Calculated properties

| Compound | Case | Method | Remark | Result |
|---|---|---|---|---|
| AlN | B(Al)–Li(Al) pair, charge -1, spin 1/2, about C1 symmetry, nucleus: Al with 4 N at 1.87 to 1.95 Å, 1.95 Å from the atom with the most spin | HSE06 | the isotropic part lacks core polarization | ²⁷Al isotropic hyperfine coupling constant -26.1 MHz; b(²⁷Al) = (A∥ − A_iso)/2 0.82 MHz |
| one Cu adatom on monolayer WS2 stretched biaxially by 1.5% | - | PBEsol | the same calculation in r2SCAN+rVV10 missed its lab check on barriers | ΔE_hop, easy direction 0.294 eV |
| m-ZrO2 | F(O)–Nb(Zr) pair, lowest formation energy configuration for each q | r²SCAN | not checked against measurements | (0/+) thermodynamic transition level above the valence band edge 3.39 eV; pressure derivative of the (+1/0) level position above the valence-band maximum 27 meV/GPa; d[EC − ε(+1/0)]/dP -26 meV/GPa |
| amorphous In-Ga mixed oxide with a molar In-to-Ga ratio of 2:1 | In atom (bonded to 6 O; 2.93 Å from the defect) at interstitial H (charge -1; as a hydroxyl; nearest metals Ga at 2.5 Å, In at 2.5 Å, In at 2.9 Å, In at 2.9 Å and Ga at 2.9 Å) | HSE06 on r2SCAN geometries | such values missed their lab check, which had only other elements; a learned potential made the glass; metals trap two of the electrons, and in HSE06 such forms are almost never as stable as charge +1; includes a lasting rearrangement of the glass | ¹¹⁵In NQCC (C_Q) 276 MHz |
| a-In–Ga–Zn–O with cation ratio In:Ga:Zn = 1:4:1 | Ga atom (bonded to 4 O at 1.85 to 1.93 Å), quenched sample no. 8, free of defects | r²SCAN | such values missed their lab check; a learned potential made the glass | nuclear quadrupole coupling constant C_Q of ⁷¹Ga 13.9 MHz; EFG tensor asymmetry 0.71 |
| a-In–Ga–Zn–O with cation ratio In:Ga:Zn = 3:2:1 | In atom (bonded to 5 O; to 6 O without the defect; 2.77 Å from the defect) at an O vacancy holding two H (charge 0; as two H on metals; the missing O was bonded to 2 In, 1 Ga and 1 Zn; nearest metals Zn at 1.7 Å, Ga at 2.0 Å, In at 2.8 Å, In at 2.8 Å and In at 3.2 Å) | HSE06 on r2SCAN geometries | such values missed their lab check, which had only other elements; a learned potential made the glass; includes a lasting rearrangement of the glass; the sign means little, as η is near 1 | ¹¹⁵In NQCC (C_Q) 212 MHz |
| non-crystalline MgSiO3 | one H2O molecule | transition-state theory on r2SCAN on r2SCAN+rVV10 geometries | not checked against measurements; a learned potential made the glass; for the intact gas, which may also react with the glass; uncertain by an order of magnitude or more; a real film may be far more permeable; in some cells a lower path may be missing, or one of the path's saddles is unconfirmed, so the barrier may be too low, or the gas reacts beyond the saddle, or the top is approximate, as no saddle converged | log10 permeability in mol/(m s Pa) at 200 °C (dilute-gas limit, median of 5 cells) -32.2; log10 permeability in mol/(m s Pa) at 400 °C (dilute-gas limit, median of 5 cells) -27.3; log10 permeability in mol/(m s Pa) at 900 °C (dilute-gas limit, median of 5 cells) -22.2 |
| amorphous In-Zn mixed oxide with a molar In-to-Zn ratio of 1:5 | O atom (neighbours Zn at 1.91 Å (which has 4 O), Zn at 1.93 Å (4 O), In at 2.02 Å (5 O)), undefected host, quenched structure no. 6, broadening width 1 eV, energies corrected to reproduce the experimental peak in ZnO | LAK with a full core hole on r2SCAN geometries | not checked against measurements; a learned potential made the glass | O K-edge XAS peak cross-section (1st of 4 peaks) 0.73 Mb; peak absorption cross section at the oxygen K edge (2nd peak out of 4) 0.75 Mb; O K-edge XANES peak cross-section (peak 3 of 4) 0.65 Mb; σ_abs at the 4th of 4 O K-edge maxima 0.42 Mb |